Simulation summary

r2SCAN+rVV10 predicts that TlCuTe in No. 11 has an atomic volume of 25.6 Å³/atom.
QSGW with the vertex predicts that Na2Sn4O9 in P-3c1 has an Eg (QSGW with vertex corrections) of 5.06 eV and a minimum vertical gap Eg,dir at the vertex-corrected QSGW level of 5.15 eV.
DFT-r2SCAN gives a neutral Cd vacancy in NaCdSbS3 in C2/c (Cd-rich) an energy of formation of 2.80 eV.
HSE06+D3 gives MoN16S15F48 in No. 8 an enthalpy of formation of -0.91 eV atom⁻¹.
DFT-r2SCAN gives Sc22Ge20C in I4mm (no spin) an enthalpy of formation of -0.87 eV atom⁻¹.
r2SCAN+U gives Sc4V2O9 in No. 165 a maximum local magnetic moment of 1.52 Bohr magnetons, a magnetization of 0.00 T and an energetic preference for ferromagnetism over the lowest-lying alternative ordering of -7 meV per magnetic atom.
a hydrogen-like model (on r2SCAN+rVV10's band mass) gives Zn at an interstitial site (Zn_i) in Ga2BiP in No. 122 (remark: a hydrogen-like estimate) a donor level below the CBM (HSE06) of 0.00 eV and a HSE06 depth of the defect's deepest level from the nearer band edge of 0.01 eV.
DFT-r2SCAN predicts that Ba2PbO3 in P21/c has an atomic volume of 21.0 Å³/atom.
DFT-r2SCAN predicts that palmierite-type barium orthovanadate has an enthalpy of formation of -3.16 eV atom⁻¹.
r2SCAN+rVV10 predicts that Cs2NaSb in No. 194 has a mass per unit volume of 3.84 g/cm³, an energy above the convex hull of competing phases of -2 meV atom⁻¹ and a cohesive energy Ec of 1.95 eV atom⁻¹.
DFT-r2SCAN gives Tc3Al2Si4 in C2 a modulus of rigidity of 127 GPa and an elastic modulus (E) of 317 GPa.
DFT-r2SCAN gives Ni2Cu in No. 139 an atomic volume of 10.8 Å³/atom.
DFT-r2SCAN predicts that Ba2Pt4As2P in I-4m2 has a magnetization M of 0.00 μ_B/atom.
DFT-r2SCAN gives the ScNiB2(111) surface in No. 62 (nonmagnetic calculation) a surface energy σ of 2.08 J m-2.
TASK predicts that BaMg6O(AsO4)4 in R-3m has a calculated band gap of 3.61 eV.
DFT-HSE06 predicts that CaC2-type barium dioxide has an enthalpy of formation of -1.91 eV atom⁻¹. Experimentally, BaO2 (I4/mmm) has a formation enthalpy of -634 kJ/mol (298 K).